According to r2SCAN+U, Cl3F3K3Ti (space group Cmm2, No. 35) has a density of 2.42 g/cm³ and an E_compound − E_competing phases of 59 meV atom⁻¹.
According to r2SCAN, La2Fe3O6(BO3)2 (space group R-3) has a density of 4.98 g/cm³, an E_compound − E_competing phases of 26 meV atom⁻¹ and an E_coh of 6.00 eV atom⁻¹.
According to r2SCAN+U, CsPb2FeO6 (space group Pm) has a density of 5.85 g/cm³ and an E_compound − E_competing phases of 57 meV atom⁻¹.
At the r2SCAN+U+rVV10 level, Cl6ReV (space group P-31m, No. 162) shows a density of 3.90 g/cm³ and an E_compound − E_competing phases of 24 meV atom⁻¹.
At the r2SCAN+rVV10 level, Hg3Mn2S3 (space group Cm, No. 8) shows a density of 8.11 g/cm³, an E_coh of 2.84 eV atom⁻¹ and a N(EF) of 0.414 per eV per atom.
As measured, MnI2 (hexagonal, P-3m1) has a density of 5.04 g/cm³ (298 K). At the r2SCAN+U level, MnI2 (space group Pnnm) shows a density of 4.85 g/cm³ and an E_compound − E_competing phases of 21 meV atom⁻¹.
At the r2SCAN level, NaLaCo2O6 (space group P21) shows a density of 5.84 g/cm³, an E_compound − E_competing phases of 128 meV atom⁻¹, an E_coh of 4.98 eV atom⁻¹ and a N(EF) of 0.15 per eV per atom.
At the PBE level, LiSrGe2 (space group Pnma) shows a density of 4.27 g/cm³, an E_compound − E_competing phases of 9 meV atom⁻¹, an E_coh of 3.20 eV atom⁻¹ and a N(EF) of 0.40 per eV per atom.
In the lab, CuMn2O4 (Fd-3m) shows a density of 5.01 g/cm³. At the r2SCAN level, copper manganite (space group Imma, No. 74) shows a density of 5.45 g/cm³.
At the r2SCAN+rVV10 level, ZnInTe2Br (space group I-42d) shows a density of 5.32 g/cm³, an E_compound − E_competing phases of -2 meV atom⁻¹ and an E_coh of 2.80 eV atom⁻¹.
At the PBE level, Li2CuO2(O2) (space group C2/m) shows a density of 3.46 g/cm³, an E_compound − E_competing phases of 36 meV atom⁻¹, an E_coh of 3.77 eV atom⁻¹ and a N(EF) of 0.20 per eV per atom.
In the lab, KMnF3 (perovskite, Pm-3m) shows a density of 3.42 g/cm³. According to r2SCAN+U, tetragonal perovskite potassium manganese fluoride (space group I4/mcm, No. 140) has a density of 3.43 g/cm³ and an E_compound − E_competing phases of -30 meV atom⁻¹.